Simulation summary

With DFT-r2SCAN, we obtain for the Pd-Co-Pt-Ni compound Pd6CoPtNi4 (space group Amm2) a net magnetic moment μ of 0.68 μB per atom. With DFT-PBEsol, we obtain for Hf2TiVO8 (hafnium titanium vanadium oxide) (space group Pmm2) (ε_[010] = +0.8%, uniaxial) a density of electronic states g(E) within roughly 0.4 eV on either side of the Fermi level of 0.249 states/eV per atom, a spin polarization around the Fermi energy of 82.04 %, a maximum spin magnetic moment on a single atom of 0.906 μ_B, a strain energy E_s of 0.560 meV/atom and a uniaxial tensile stress (negative in compression) of 1.905 GPa. With HSE06+D3(BJ), we obtain for Mo2VS4Se2 (space group P3m1) a net magnetic moment μ of 0.11 μB per atom. Calculations on SrLaZn2Si2 (strontium lanthanum zinc silicide) (space group P-3m1) ((0001) in-plane biaxial strain of +2.25%) with LAK yield a density of electronic states g(E) within roughly 0.2 eV on either side of the Fermi level of 0.365 states/eV per atom. With LAK, we obtain for La2MnPt3As4 (lanthanum manganese platinum arsenide) (space group P-4m2) (without spin polarization) (remark: doubtful: it includes the strain energy of another functional's geometry) a total energy relative to the ferromagnetically initialized calculation of 1975 meV per Mn atom. With DFT-HSE06, we obtain for Cu4Cd2HfSnS8 (space group Amm2) (+1.6% uniaxial strain along [100], other dimensions held) a theoretical lowest direct bandgap of 1.630 eV, a strain energy E_s of 1.515 meV/atom and a uniaxial tensile stress (negative in compression) of 1.703 GPa. With DFT-r2SCAN, we obtain for the Cr-Fe compound Cr5Fe (space group Cmmm) (remark: doubtful) a bulk modulus K of 119 GPa. With DFT-HSE06, we obtain for CdZn5Se4Te2 (space group P31m) ((0001) in-plane biaxial strain of -1.6%) a volume per atom of 25.4 Å^3/atom. Calculations on Cu4HfGeO8 (space group C2/m) with SevenNet-l3i5 (machine-learned potential) yield a shear modulus (VRH average) of 36.83 GPa, a Hill-averaged Young's modulus of 100.6 GPa, a Voigt-Reuss-Hill Poisson ratio ν_VRH of 0.366, a v_L (polycrystal) of 5.106 km s⁻¹, a polycrystalline transverse sound velocity of 2.346 km s⁻¹ and a Debye temperature from elastic constants of 351.5 K. Calculations on ZrTe3 (zirconium telluride) (space group P4/mmm) with SCAN+rVV10 yield a theoretical E_gap of 0.00 eV. Experimentally, ZrTe3 (monoclinic, P21/m) has a band gap of 0 eV (a metal, no gap). Calculations on Ag3HfF7 (silver hafnium fluoride) (space group R3m) with revTPSS yield a formation enthalpy of -2.16 eV/atom. Calculations on ordered Sr0.75Ca0.25O (space group Pm-3m) with DFT-r2SCAN yield a formation enthalpy of -3.04 eV/atom. Calculations on the Pt-Pd-Ni compound PtPd2Ni6 (space group C2/m) with EAM (force field) (remark: without LO-TO splitting) yield a highest phonon wavenumber at q = 0 (without LO–TO splitting) of 262 cm⁻¹. With DFT-PBEsol, we obtain for Fe6CoNi5 (space group P2/m) a net magnetic moment μ of 1.65 μB per atom. With DFT-r2SCAN, we obtain for the Mn-Au-Ag compound MnAu6Ag2 (space group C2/m) ((100) in-plane biaxial strain of -1.2%) a maximum first-shell Ag–neighbour separation r_max of 2.983 angstrom and a lattice strain perpendicular to the (100) planes of 1.596 %. With WC, we obtain for RuNi2Pt2Pd (space group P4/mmm) (+1% biaxial strain in the (001) plane) a net magnetic moment μ of 0.22 μB per atom. Calculations on LiNbS3 (space group R-3) with DFT-PBEsol yield a hole conductivity effective mass (directional harmonic mean) of 0.772 mₑ, a shear modulus (VRH average) of 24.46 GPa, a Hill-averaged Young's modulus of 61.29 GPa, an elastic tensor component C11 of 87.34 GPa and an elastic tensor component C12 of 27.55 GPa. With rev-vdW-DF2, we obtain for Ti2SnSSe5 (space group Cm) a volume per atom of 22.9 Å^3/atom. Calculations on the Co-Pt-Cu compound Co3Pt3Cu (space group Cm) with HSEsol yield a theoretical E_gap of 0.00 eV. With DFT-PBEsol, we obtain for CN (space group Pnnm) (at 16 GPa) a hole conductivity effective mass (directional harmonic mean) of 0.696 mₑ. Calculations on Hf4GaGeSi2 (space group P-6m2) with DFT-r2SCAN yield a volume per atom of 19.8 Å^3/atom. With optB88-vdW, we obtain for Ti2NbSnS8 (titanium niobium tin sulfide) (space group P2/m) (remark: doubtful: it includes the strain energy of another functional's geometry) a formation enthalpy of -1.17 eV/atom. Calculations on CH4 (space group I-43m) with HSE06+D3 yield a theoretical E_gap of 9.45 eV. With DFT-PBEsol, we obtain for the Mg-Pt-Zn compound Mg3Pt3Zn2 (space group Immm) ((001) in-plane biaxial strain of +0.5%) a volume per atom of 15.1 Å^3/atom.